At the r2SCAN+rVV10 level, polar orthorhombic (Pca21) Hf0.5Zr0.5O2 with Si on 6.25% of the cation sites and Ce on 6.25% of the cation sites (stress-free, one quasi-random Hf14Zr14Si2Ce2O64 cell) shows a Born effective charge Z* of Si (average) of 3.93 e, a Born effective charge Z* of Hf (average) of 5.25 e, a Born effective charge Z* of Zr (average) of 5.33 e, a Born effective charge Z* of Ce (average) of 5.57 e and a Born effective charge Z* of O (average) of -2.61 e.